First-principles data

At the PBEsol level, Na2Mg2AsSb [P4mm] shows a formation energy of -0.56 eV/atom.
At the vdW-DF-cx level, double perovskite LiBa$_{2}$ReO$_{6}$ [Fm-3m] shows a formation energy of -2.70 eV/atom.
As measured, SrF2 (Fm-3m) has a formation enthalpy of -1216.3 kJ/mol (298 K). At the r²SCAN level, Ni2In-type SrF$_{2}$ shows a formation energy of -4.12 eV/atom.
At the AM05 level, InGa$_{3}$As$_{2}$P$_{2}$ [Amm2] shows a formation energy of -0.31 eV/atom.